A free-standing 0.87 nm thick (111) film of TiSi2 (Fddd) (with a the shortest axis and c the longest, 14 atomic layers, both faces Si-terminated and cut 0.28 Å above the next Si layer, with 4.4 F atoms/nm² adsorbed in an ordered layer on the top face, 300 K, current along [1-10]) was studied in PBEsol on rescaled r2SCAN geometries (remark: not checked against measurements; for the clean film: partly reconstructed from the ideal cut), where its ratio to the clean film's ballistic conductance (along the same crystal direction) equals 0.775.